Computed values

* InGaZnO4 in the amorphous phase, O atom (bonded to 3 In and 1 Zn; 2.76 Å from the defect) at interstitial H (charge -1; as H on metal; nearest metals Zn at 1.7 Å, In at 1.9 Å, Zn at 2.7 Å, In at 2.9 Å and Ga at 3.3 Å): r²SCAN (remark: such values missed their lab check; a learned potential made the glass; usually not the lowest form at this charge; includes a lasting rearrangement of the glass) quadrupole coupling C_Q of ¹⁷O 2.58 MHz, field-gradient asymmetry η 0.40